Simulation summary

bare Ru(0001) slab, reaction Ti(NMe2)4 → Ti(NMe2)3* + NMe2* (Ti(NMe2)4 = tetrakis(dimethylamido)titanium) at a full inhibitor layer of acetylacetone (enol) (bound by Hacac → C5H7O2* + ½ H2; 2.5 per nm²), supercell area 1.57 nm², p_gas = 10 Pa | transition-state theory on rev-vdW-DF2//r²SCAN+rVV10 (remark: not checked against measurements; from a constrained structure, not a true saddle; the inhibitors move aside, over an unknown barrier; the product can fall back, so it assumes a further step that takes 1 s; with estimated vibrations) | lg(r_net / s⁻¹) per site, competing pathways excluded, T = 150 °C -27.3 | lg(r_net / s⁻¹) per site, competing pathways excluded, T = 250 °C -25.9 | lg(r_net / s⁻¹) per site, competing pathways excluded, T = 350 °C -25.0